First-principles data

With PBEsol, we obtain for MoP (space group P6<sub>3</sub>/mmc) a density of 7.457 g/cm^3, a mean nearest-neighbour distance of 2.441 Å, an a-axis lattice constant of 3.192 Å, a lattice constant c of 6.406 Å and a mean bond length between the P site and its 6 nearest neighbours of 2.442 Å. In experiments on MoP (P-6m2), the density is 7.34 g/cm³.
With PBEsol, we obtain for Au<sub>2</sub>InBi (space group Pmmm) a density of 12.55 g/cm^3, a mean nearest-neighbour distance of 2.870 Å, an a-axis lattice constant of 4.026 Å, a lattice constant b of 4.092 Å, a lattice constant c of 5.763 Å and a mean bond length between the Au site and its 10 nearest neighbours of 3.343 Å.
With r²SCAN, we obtain for YZn<sub>2</sub>AlGa (space group Pmm2) a density of 5.825 g/cm^3 and a mean nearest-neighbour distance of 2.597 Å.
Calculations on Mg5HgSe3Te3 (space group P3m1) with PBEsol yield a density of 4.340 g/cm^3, a mean nearest-neighbour distance of 2.644 Å, an a-axis lattice constant of 4.406 Å, a lattice constant c of 21.43 Å and a mean bond length between the Mg site and its 4 nearest neighbours of 2.691 Å.
Calculations on TaNbCo4 (space group P63mc) (spins alternating (11-20) planes) with PBEsol yield a density of 11.58 g/cm^3 and a mean nearest-neighbour distance of 2.470 Å.
With r²SCAN, we obtain for Y<sub>2</sub>CoCu (space group P4/mmm) (remark: not the ground state) a density of 6.170 g/cm^3, a mean nearest-neighbour distance of 2.957 Å, an a-axis lattice constant of 3.441 Å, a lattice constant c of 6.825 Å and a mean bond length between the Cu site and its 8 nearest neighbours of 3.002 Å.
Calculations on FeMn2Pt3 (space group P3m1) with PBEsol (remark: not the ground state) yield a density of 14.81 g/cm^3, a mean nearest-neighbour distance of 2.607 Å, an a-axis lattice constant of 2.749 Å, a lattice constant c of 12.87 Å and a mean bond length between the Mn site and its 12 nearest neighbours of 2.692 Å.
Calculations on Zn<sub>4</sub>Ag<sub>4</sub>Bi<sub>3</sub>Sb (space group I4mm) with PBEsol yield a density of 9.764 g/cm^3, a mean nearest-neighbour distance of 2.789 Å, an a-axis lattice constant of 5.914 Å, a lattice constant c of 14.02 Å and a mean bond length between the Zn site and its 9 nearest neighbours of 2.877 Å.
With PBEsol, we obtain for Pd<sub>6</sub>SiSb (space group P4/mmm) a density of 10.99 g/cm^3, a mean nearest-neighbour distance of 2.704 Å, an a-axis lattice constant of 3.916 Å, a lattice constant c of 7.768 Å and a mean bond length between the Pd site and its 12 nearest neighbours of 2.762 Å.
Calculations on TaHf<sub>2</sub>S<sub>2</sub>Se<sub>4</sub> (space group Cm) with r2SCAN+D3(BJ) yield a density of 7.344 g/cm^3, a mean nearest-neighbour distance of 2.545 Å, an a-axis lattice constant of 6.256 Å, a lattice constant b of 10.81 Å, a lattice constant c of 6.134 Å and an angle β between the conventional lattice vectors a and c of 90.27 deg.
Calculations on Fe<sub>2</sub>V<sub>2</sub>O<sub>7</sub> (space group C2/c) with r²SCAN yield a density of 3.739 g/cm^3, a mean nearest-neighbour distance of 1.759 Å, an a-axis lattice constant of 7.348 Å, a lattice constant b of 8.147 Å, a lattice constant c of 10.25 Å and an angle β between the conventional lattice vectors a and c of 109.5 deg.
With PBEsol, we obtain for BeCu<sub>2</sub>SiTeSe<sub>3</sub> (space group P1) (P1 configuration, 50% heteroatomic pairs) a density of 5.250 g/cm^3, a mean nearest-neighbour distance of 2.296 Å, an a-axis lattice constant of 6.721 Å, a lattice constant b of 6.816 Å and a lattice constant c of 7.756 Å.